1. SnSi3 (P3m1): PBEsol formation energy 0.1 eV per atom
2. AlB<sub>3</sub>N<sub>3</sub>P (P3m1): PET-OMat-S (machine-learned potential) (remark: doubtful: it includes the strain energy of another functional's geometry) formation energy -0.8 eV per atom
3. WN (P6<sub>3</sub>mc): rSCAN formation energy -0.2 eV per atom; vs measured: WN (δ, WC-type, P-6m2): formation enthalpy -24.5 kJ/mol (298 K)
4. Sc<sub>2</sub>O<sub>3</sub> (P4<sub>2</sub>/mcm): MACE-MPA-0 (machine-learned potential) formation energy -3.3 eV per atom; vs measured: Sc2O3 (C-type (bcc), Ia-3): formation enthalpy -1909 kJ/mol, or -3.957 eV/atom (298.15 K)
5. BaGaBO<sub>3</sub>H<sub>2</sub> (P6<sub>3</sub>/m): PBEsol formation energy -1.8 eV per atom
6. Th<sub>2</sub>Fe<sub>17</sub> (R-3m): r2SCAN (remark: doubtful: it includes the strain energy of another functional's geometry) formation energy 0.1 eV per atom
7. MoReTe<sub>4</sub> (P-6m2): r2SCAN (remark: doubtful: it includes the strain energy of another functional's geometry) formation energy 0.0 eV per atom
8. Ag3Bi (Pmm2): PBEsol formation energy 0.1 eV per atom
9. Mo<sub>3</sub>IrPt<sub>2</sub>Si<sub>3</sub> (P3m1): PBE formation energy -0.2 eV per atom
10. GeBi<sub>2</sub>S<sub>2</sub>Te<sub>2</sub> (Imm2): r2SCAN+rVV10 (remark: doubtful: it includes the strain energy of another functional's geometry) formation energy -0.2 eV per atom
11. InCuSnBi (P3m1): PBE formation energy 0.1 eV per atom
12. GdCo<sub>8</sub>Zn<sub>3</sub> (R3m): PBE+U formation energy 0.0 eV per atom
13. TaMo2 (I4/mmm): PBEsol formation energy -0.2 eV per atom
14. In5TlBi6 (P-4m2): PBEsol formation energy 0.0 eV per atom
15. RbVRe<sub>2</sub>O<sub>8</sub> (P-3m1): PBE+U formation energy -2.2 eV per atom
16. PtGe<sub>3</sub>SSe<sub>3</sub> (R3m): r2SCAN (remark: doubtful: it includes the strain energy of another functional's geometry) formation energy -0.1 eV per atom